DD-PBE0 on HSE06 geometries predicts that Mg replacing Hf neighboring W replacing Hf in ordered Hf0.5Zr0.5O2 (space group Pc, #7) (polar orthorhombic phase, Hf and Zr in alternate (001) planes, charge -2, spin 1, about C1 symmetry, nucleus: W with 7 O at 2.02 to 2.29 Å, part of the defect and with the most spin) (remark: transition-metal guests' couplings missed their lab check; the orbital term is left out, and may be large; the isotropic part lacks core polarization) has an anisotropic ¹⁸³W hyperfine coupling constant b (A∥ = a + 2b) of 9.68 MHz.